DFT results

Within r²SCAN, CeCrN₂H (space group P4/mmm) is found to have a formation energy from the elements of -1.06 eV per atom.
Within r²SCAN, CaPtAuGe<sub>2</sub> (space group P4/nmm) is found to have a rigidity modulus of 24.9 GPa, a Young's modulus of 69.3 GPa, a ν of 0.39, a density of 9.79 g/cm3, an inverse volume compressibility of 104 GPa and a universal elastic anisotropy (A<sub>U</sub>) of 0.83.
Within r²SCAN, LiMg<sub>2</sub>AlS<sub>4</sub> (space group Pmn2<sub>1</sub>) is found to have a magnitude of C<sub>Q</sub>(Mg) of 0.982 MHz, a highest-frequency Mg NQR line of 0.271 MHz, a zz component of the Al electric-field-gradient tensor in its principal axis system of 0.111 ×10²¹ V/m², an EFG asymmetry (Al) of 0.04, a magnitude of C<sub>Q</sub>(Al) of 0.392 MHz and a highest-frequency Al NQR line of 0.118 MHz.
TaNbPd<sub>6</sub> (space group Pmm2) was studied in r²SCAN, where its elastic constant C<sub>11</sub> equals 362 GPa, its elastic constant C<sub>12</sub> equals 135 GPa, its elastic constant C<sub>13</sub> equals 158 GPa, its elastic constant C<sub>22</sub> equals 376 GPa, its elastic constant C<sub>23</sub> equals 152 GPa and its elastic constant C<sub>33</sub> equals 348 GPa.
Within r²SCAN, CaScHfPt<sub>2</sub> (space group I-4m2) is found to have a position of the reflectivity dip of 410 nm and a reflectivity at the dip of 29 %.
Cs<sub>2</sub>(OH)Br (space group P2<sub>1</sub>/m) was studied in r²SCAN + SOC, where its energy separation of the spin-split valence bands equals 0.00 meV, its coefficient α of the SOC-induced valence-band spin splitting equals 0.00 eV Å, its conduction-band spin splitting equals 0.00 meV and its CB spin-splitting coefficient α equals 0.00 eV Å.
Within r²SCAN+U, Mg<sub>6</sub>NiFeO<sub>8</sub> (space group Pmmm) is found to have a first-neighbor distance r(Ni–O) of 2.07 Å, a first-neighbor distance r(Mg–O) of 2.08 Å and a first-neighbor distance r(Fe–O) of 2.10 Å.
Within r²SCAN+rVV10, K₃PbCe₃S₈ (space group R-3m) is found to have a magnetisation μ<sub>0M</sub> of 0.027 T and a P(E<sub>F</sub>) of 100 %.
BaAg<sub>4</sub>Ge<sub>2</sub> (space group Cmmm) was studied in r²SCAN, where its magnitude of C<sub>Q</sub>(Ge) equals 42.9 MHz and its highest-frequency Ge NQR line equals 7.15 MHz.
Within r²SCAN+rVV10, RbEuSiS4 (space group P212121) is found to have a Eu atomic magnetic moment μ(Eu) of 6.34 Bohr magnetons.
Within r²SCAN, NiRh<sub>4</sub>In<sub>5</sub> (space group P4/mmm) is found to have a first-neighbor distance r(Ni–In) of 2.71 Å and a first-neighbor distance r(Rh–In) of 2.77 Å.
Within r²SCAN, MgRhBi (space group F-43m) is found to have a mean imaginary dielectric constant ε₂ due to interband transitions at wavelengths of 800 to 2500 nm of 20.
Na<sub>2</sub>ThTe<sub>3</sub> (space group C2/m) was studied in r²SCAN+rVV10, where its m<sub>e</sub>* at 4° from [101] equals 0.52 mₑ, its electron mass parallel to the b-axis equals 0.57 mₑ and its m<sub>e</sub>* at 5° from [10−1] equals 1.4 mₑ.
Within r²SCAN+rVV10, Ba4AgAsI2 (space group P2/m) is found to have a formation energy from the elements of -1.28 eV per atom.
Within r²SCAN+rVV10, ZrTi4Te8 (space group R-3m) is found to have a Zr 4d orbital occupancy per atom of 3.0, a zirconium 4d band centre (filled states only, Fermi level at zero) of -3.34 eV, a Ti 3d orbital occupancy per atom of 2.9, a titanium 3d band centre (filled states only, Fermi level at zero) of -2.22 eV, a Te 5s orbital occupancy per atom of 1.8 and a tellurium 5s band centre (filled states only, Fermi level at zero) of -11.65 eV.
Ti5RhGa2 (space group I4/mmm) was studied in r²SCAN, where its mean Bader atomic volume of titanium equals 12.0 Å³, its mean Bader atomic volume of rhodium equals 24.4 Å³ and its mean Bader atomic volume of gallium equals 20.0 Å³.
Within r²SCAN, Rb2K3TlF6 (space group C2/m) is found to have a zz component of the Rb electric-field-gradient tensor in its principal axis system of -1.84 ×10²¹ V/m², an EFG asymmetry (Rb) of 0.40, a magnitude of C<sub>Q</sub>(Rb) of 5.94 MHz, a highest-frequency Rb NQR line of 3.05 MHz, a zz component of the Tl electric-field-gradient tensor in its principal axis system of -2.31 ×10²¹ V/m² and an EFG asymmetry (Tl) of 0.38.
Ba<sub>5</sub>CaAu<sub>4</sub> (space group C2/m) was studied in r²SCAN, where its rigidity modulus equals 8.8 GPa, its Young's modulus equals 22.9 GPa, its ν equals 0.31, its density equals 6.03 g/cm3, its inverse volume compressibility equals 19.4 GPa and its universal elastic anisotropy (A<sub>U</sub>) equals 0.58.
CePrBr<sub>5</sub> (space group P2<sub>1</sub>/m) was studied in r²SCAN+rVV10, where its volume equals 31.3 Å^3/atom.
Within r²SCAN, Ba2Ir2In3Sn (space group Cm) is found to have an average Ba Bader charge of 1.23 e, an average Ir Bader charge of -1.44 e, an average In Bader charge of 0.12 e and an average Sn Bader charge of 0.06 e.
Within r²SCAN, Ti3NbCo (space group C2/m) is found to have a zz component of the Nb electric-field-gradient tensor in its principal axis system of 2.85 ×10²¹ V/m², an EFG asymmetry (Nb) of 0.74, a magnitude of C<sub>Q</sub>(Nb) of 22.1 MHz, a highest-frequency Nb NQR line of 3.51 MHz, a zz component of the Co electric-field-gradient tensor in its principal axis system of -1.40 ×10²¹ V/m² and an EFG asymmetry (Co) of 1.
Within r²SCAN+rVV10, C<sub>2</sub>H<sub>7</sub>CuNO<sub>6</sub>P<sub>2</sub> (space group P2<sub>1</sub>/c) is found to have a N 2p orbital occupancy per atom of 3.7, a barycentre of the filled part of the N 2p band referenced to the valence band edge E<sub>v</sub> of -5.65 eV, a H 1s orbital occupancy per atom of 0.6, a barycentre of the filled part of the H 1s band referenced to the valence band edge E<sub>v</sub> of -6.53 eV, a Cu 3d orbital occupancy per atom of 9.2 and a barycentre of the filled part of the Cu 3d band referenced to the valence band edge E<sub>v</sub> of -1.80 eV.
Cs<sub>2</sub>PbBr<sub>3</sub>Cl (space group Immm) was studied in r²SCAN+rVV10, where its mean Bader atomic volume of cesium equals 41.9 Å³, its mean Bader atomic volume of lead equals 23.2 Å³, its mean Bader atomic volume of bromine equals 45.2 Å³ and its mean Bader atomic volume of chlorine equals 34.2 Å³.
Within r²SCAN+U+rVV10, CeMn2I8 (space group C2/m) is found to have an energy above the convex hull of 106 meV atom⁻¹, a density of 4.22 g/cm3 and a ΔE<sub>f</sub> with SOC of -0.953 eV per atom.
TlMnBr<sub>2</sub>F (space group P4/mmm) was studied in r²SCAN+U+rVV10, where its net magnetization equals 0.00 μB per atom.
Within r²SCAN, Hf<sub>3</sub>Pd<sub>2</sub>CuZn<sub>3</sub> (space group P-62m) is found to have a formation energy from the elements of -0.47 eV per atom.
C<sub>14</sub>H<sub>12</sub>O<sub>6</sub>S<sub>3</sub> (space group C2/c) was studied in HSE06, where its calculated E<sub>gap</sub> equals 2.47 eV.
Rb<sub>4</sub>CaCd<sub>3</sub>F<sub>12</sub> (space group Im-3m) was studied in r²SCAN + SOC, where its energy separation of the spin-split valence bands equals 0.00 meV, its coefficient α of the SOC-induced valence-band spin splitting equals 0.00 eV Å, its conduction-band spin splitting equals 0.00 meV and its CB spin-splitting coefficient α equals 0.00 eV Å.
Cs<sub>3</sub>Rb<sub>4</sub>AgF<sub>8</sub> (space group C2/m) was studied in r²SCAN shifted to the HSE06 gap, where its direct optical absorption onset E<sub>onset</sub> at 1 μm⁻¹ equals 6.67 eV, its calculated onset–gap separation (E<sub>onset</sub> − E<sub>gap</sub>) equals 1.72 eV, its direct optical absorption onset E<sub>onset</sub> at 10 μm⁻¹ equals 7.25 eV, its absorption coefficient at 589 nm from direct transitions equals 0.00 per μm and its theoretical maximum power conversion efficiency of a 0.5 μm thick solar cell from direct absorption equals 0.0 %.
Within r²SCAN, Sr2RhPt3In4 (space group P-4m2) is found to have a volume-specific absorption cross-section σ<sub>abs</sub>/V of a small sphere in H₂O (400–700 nm) of 27 μm²/μm³ and a volume-specific absorption cross-section σ<sub>abs</sub>/V of a small sphere in H₂O (700–1350 nm) of 5.1 μm²/μm³.
Within r²SCAN + SOC, K<sub>2</sub>AgSrCl<sub>5</sub> (space group Cmc2<sub>1</sub>) is found to have an energy separation of the spin-split valence bands of 38 meV, a coefficient α of the SOC-induced valence-band spin splitting of 0.47 eV Å and a conduction-band spin splitting of 0.00 meV.
Within r²SCAN, CrPd<sub>14</sub>In (space group P4/mmm) is found to have an orbital-resolved DOS at E<sub>F</sub> for Cr 3d (eV⁻¹ per Cr atom) of 1.90, an orbital-resolved DOS at E<sub>F</sub> for Pd 4d (eV⁻¹ per Pd atom) of 1.23, an orbital-resolved DOS at E<sub>F</sub> for In 5s (eV⁻¹ per In atom) of 0.071 and an orbital-resolved DOS at E<sub>F</sub> for In 5p (eV⁻¹ per In atom) of 0.17.